V_As near the HfO2/GaAs(110) interface, 7.1 Å into the GaAs from interface 1, the upper (110) face of GaAs against HfO2, at a site bonded to 4 Ga
functional: HSE06 hybrid DFT
remark: one site in one model; a metastable level; this method missed its lab check
energy of the +3/+2 transition level relative to the valence-band edge of GaAs: 0.08 eV
EC − Et (+3/+2, GaAs): 1.17 eV
thermodynamic transition level ε(+3/+2) relative to the valence band maximum of amorphous HfO2: 3.48 eV
thermodynamic transition level (+3/+2), energy below the conduction band minimum of amorphous HfO2: 2.08 eV
energy of the +1/0 transition level relative to the valence-band edge of GaAs: 0.74 eV
EC − Et (+1/0, GaAs): 0.51 eV

F added to a regular As-As bond near the interface of Al2O3 on the As-terminated (001) face of GaAs, 1.0 Å into the GaAs from interface 1, the upper As-terminated (001) face of GaAs against Al2O3
functional: HSE06 hybrid DFT
remark: one site in one model; one charge is only metastable; the passivant doesn't stay bonded at the defect; the defect moves or rebonds away from this site; this method missed its lab check
energy of the +1/0 transition level relative to the valence-band edge of GaAs: -0.53 eV

As vacancy near the interface of Al0.25Ga0.75As strained in-plane to the GaAs(001) lattice, 7.8 Å into the Al0.25Ga0.75As from interface 2, at a site bonded to 1 Al + 3 Ga
functional: r2SCAN meta-GGA
remark: one site in one model; a metastable level in HSE06; the same calculation in HSE06 missed its lab check
energy of the +1/0 transition level relative to the valence-band edge of GaAs: 0.40 eV
energy of the 0/-1 transition level relative to the valence-band edge of GaAs: 0.40 eV